Computed values

PET-OMat-S (machine-learned potential) run on Ta3MnFe2 in P4/mmm (remark: without LO-TO splitting) finished: highest phonon wavenumber at q = 0 (without LO–TO splitting) = 243 1/cm
PET-OMat-S (machine-learned potential) run on CrNb2CN2 in I4/mmm (remark: without LO-TO splitting) finished: highest phonon wavenumber at q = 0 (without LO–TO splitting) = 798 1/cm
MACE-MPA-0 (machine-learned potential) run on Ni3Pt5 in I-4m2, tetragonal (remark: without LO-TO splitting) finished: highest phonon wavenumber at q = 0 (without LO–TO splitting) = 199 1/cm
PET-OMat-S (machine-learned potential) run on Sn2Hg6Se6TeS in Imm2 (remark: without LO-TO splitting) finished: highest phonon wavenumber at q = 0 (without LO–TO splitting) = 189 1/cm
EAM (force field) run on Pd7W in I4/mmm, tetragonal (remark: without LO-TO splitting) finished: highest phonon wavenumber at q = 0 (without LO–TO splitting) = 205 1/cm
CHGNet 0.3.0 (machine-learned potential) run on FeBa3Sb2O6 in P-3m1, trigonal (remark: without LO-TO splitting) finished: highest phonon wavenumber at q = 0 (without LO–TO splitting) = 584 1/cm
DFT-PBEsol run on RhCuCs2F6 in Fm-3m, cubic (remark: without LO-TO splitting) finished: highest phonon wavenumber at q = 0 (without LO–TO splitting) = 402 1/cm
DFT (LDA) run on Ti2ScPbBa2O9 in P-3m1, trigonal (remark: without LO-TO splitting) finished: highest phonon wavenumber at q = 0 (without LO–TO splitting) = 742 1/cm
DFT-PBEsol run on KGeP in R3m, rhombohedral (remark: without LO-TO splitting) finished: highest phonon wavenumber at q = 0 (without LO–TO splitting) = 353 1/cm
DFT (LDA) run on Cd2TeCl2 in P-3m1, trigonal (remark: without LO-TO splitting) finished: highest phonon wavenumber at q = 0 (without LO–TO splitting) = 228 1/cm
hybrid DFT (HSE06) run on MnCo7 in Im-3m (remark: without LO-TO splitting) finished: highest phonon wavenumber at q = 0 (without LO–TO splitting) = 314 1/cm
MACE-MPA-0 (machine-learned potential) run on BiIn3Au2Cu10 in Pmmm, orthorhombic (remark: without LO-TO splitting) finished: highest phonon wavenumber at q = 0 (without LO–TO splitting) = 189 1/cm
DFT-PBEsol run on Bi2GaIn in Pmm2, orthorhombic (remark: without LO-TO splitting) finished: highest phonon wavenumber at q = 0 (without LO–TO splitting) = 126 1/cm
PET-OMAD-S (machine-learned potential) run on BaCu2Si in P63/mmc (remark: without LO-TO splitting) finished: highest phonon wavenumber at q = 0 (without LO–TO splitting) = 317 1/cm
PET-MAD-S 1.6 (machine-learned potential) run on Al2CuInO4 in P-6m2, hexagonal, under uniaxial strain of -2.25% in the [11-20] direction, other dimensions fixed (remark: without LO-TO splitting) finished: highest phonon wavenumber at q = 0 (without LO–TO splitting) = 789 1/cm
hybrid DFT (HSE06) run on InPd4Sn in Cmmm, orthorhombic (remark: without LO-TO splitting) finished: highest phonon wavenumber at q = 0 (without LO–TO splitting) = 189 1/cm